Computed values

PET-OMAD-S (machine-learned potential) predicts that Ag5CuPt2 [I4/mmm] has a formation energy of 0.04 eV/atom. PET-OMAD-S (machine-learned potential) gives In2LaSc4Te4Y [I4mm] a formation energy of -0.72 eV/atom.